Computed values

| Compound | Symmetry | System | Method | Remark | Result |
|---|---|---|---|---|---|
| stannite Cu2CdSnS4 | I-42m | Ni on Sn's site | HSE06 hybrid DFT | - | zero phonon line (hole capture at charge -2) 0.74 eV; relaxation energy (hole capture at charge -2) 0.16 eV; mean phonon energy (hole capture at charge -2) 24 meV; emission peak if radiative (hole capture at charge -2) 0.58 eV; emission width at 300 K (hole capture at charge -2) 0.22 eV |
| Al17O21N3 | P1 | Al antisite on the N site (AlN), at (0.48, 0.24, 0.51), Wyckoff 1a | r2SCAN with HSE06 band edges | - | zero phonon line (hole capture at charge 0) 4.50 eV; relaxation energy (hole capture at charge 0) 1.35 eV; mean phonon energy (hole capture at charge 0) 67 meV; lower bound on the Huang Rhys factor (hole capture at charge 0) 20.1; classical barrier to nonradiative capture (hole capture at charge 0) 1.83 eV; emission peak if radiative (hole capture at charge 0) 3.14 eV |
| LiBO2 | I-42d | interstitial B | r2SCAN with HSE06 band edges | further charges may be stable | zero phonon line (hole capture at charge -1) 5.43 eV; relaxation energy (hole capture at charge -1) 1.22 eV; emission peak if radiative (hole capture at charge -1) 4.21 eV |
| zinc-blende gallium arsenide | - | As antisite on the Ga site (AsGa) | HSE06 hybrid DFT | - | zero phonon line (hole capture at charge 0) 0.81 eV; relaxation energy (hole capture at charge 0) 0.19 eV; mean phonon energy (hole capture at charge 0) 25 meV; emission peak if radiative (hole capture at charge 0) 0.62 eV; emission width at 300 K (hole capture at charge 0) 0.24 eV |